First-principles data

When Y₄IrAl (F4̄3m, #216) is calculated with r2SCAN meta-GGA, the Y 4d PDOS per atom integrated over occupied states is 2.0, the Y 4d-band center vs. E_F (occupied states) is -1.69 eV, the Ir 5d PDOS per atom integrated over occupied states is 8.1, the Ir 5d-band center vs. E_F (occupied states) is -2.79 eV, the Al 3p PDOS per atom integrated over occupied states is 2.4 and the Al 3p-band center vs. E_F (occupied states) is -2.09 eV.

We ran r²SCAN+rVV10 on Sr8AuSb5 (I-4) and found that its Au 5d PDOS per atom integrated over occupied states is 9.9, its occupied Au 5d band centre relative to the VBM is -4.03 eV, its Sb 5s PDOS per atom integrated over occupied states is 1.8, its occupied Sb 5s band centre relative to the VBM is -8.00 eV, its Sb 5p PDOS per atom integrated over occupied states is 4.9 and its occupied Sb 5p band centre relative to the VBM is -1.10 eV.

We ran r2SCAN meta-GGA on SrGa₂Sn₂ (I4/mmm, #139) and found that its Ga 4s PDOS per atom integrated over occupied states is 1.2, its Ga 4s-band center vs. E_F (occupied states) is -6.79 eV, its Ga 4p PDOS per atom integrated over occupied states is 2.3, its Ga 4p-band center vs. E_F (occupied states) is -3.63 eV, its Sn 5s PDOS per atom integrated over occupied states is 1.5 and its Sn 5s-band center vs. E_F (occupied states) is -7.10 eV.

When Ag₂P₂O₇ (C2/m, #12) is calculated with r2SCAN meta-GGA, the Ag 4d PDOS per atom integrated over occupied states is 9.4, the occupied Ag 4d band centre relative to the VBM is -2.63 eV, the P 3p PDOS per atom integrated over occupied states is 1.1, the occupied P 3p band centre relative to the VBM is -6.05 eV, the O 2p PDOS per atom integrated over occupied states is 5.0 and the occupied O 2p band centre relative to the VBM is -3.69 eV.

We ran r²SCAN+rVV10 on Cs₃Cu₂I₅ (Pnma, #62) and found that its Cs 5p PDOS per atom integrated over occupied states is 6.0, its occupied Cs 5p band centre relative to the VBM is -8.32 eV, its Cu 3d PDOS per atom integrated over occupied states is 9.9, its occupied Cu 3d band centre relative to the VBM is -1.19 eV, its I 5p PDOS per atom integrated over occupied states is 5.6 and its occupied I 5p band centre relative to the VBM is -2.30 eV.

We ran r2SCAN meta-GGA on Sr₂CdUO₆ (P2₁/c, #14) and found that its Cd 4d PDOS per atom integrated over occupied states is 9.9, its occupied Cd 4d band centre relative to the VBM is -6.45 eV, its U 6d PDOS per atom integrated over occupied states is 1.8, its occupied U 6d band centre relative to the VBM is -3.11 eV, its U 5f PDOS per atom integrated over occupied states is 2.5 and its occupied U 5f band centre relative to the VBM is -1.85 eV.

When InGeSbO₆ (P4₂nm, #102) is calculated with r2SCAN meta-GGA, the O 2p PDOS per atom integrated over occupied states is 5.0 and the occupied O 2p band centre relative to the VBM is -2.80 eV.

We ran r2SCAN meta-GGA on Ni3CuZn4 (I4/mmm) and found that its Ni 3d PDOS per atom integrated over occupied states is 9.1, its Ni 3d-band center vs. E_F (occupied states) is -1.80 eV, its Cu 3d PDOS per atom integrated over occupied states is 9.8, its Cu 3d-band center vs. E_F (occupied states) is -3.49 eV, its Zn 3d PDOS per atom integrated over occupied states is 10 and its Zn 3d-band center vs. E_F (occupied states) is -7.58 eV.